{"compound": "hydroxylated α-cristobalite SiO₂(101) (single silanols, 4.9 OH/nm²)", "system": "band of the rock of CH3 bonded to Si (the highest in wavenumber of 3 such; 3 modes per cell) at the reacting site before the step O-SiMe3* + SiH(NMe2)3 → O-SiH(NMe2)2* + SiMe3(NMe2) (earlier: SiMe3(NMe2) binds at O-H and loses NMe2 as HNMe2), 1.6 nm² surface cell", "method": "r²SCAN+rVV10", "remark": "such values missed their lab check in r2SCAN+rVV10", "ν̃_harm of the band's lowest-wavenumber component [1/cm]": 852, "maximum harmonic wavenumber among the band's modes [1/cm]": 875, "ν̃_harm (E ⊥ surface) [1/cm]": 873, "IR frequency in the harmonic approximation, with the E-field along the surface [1/cm]": 857}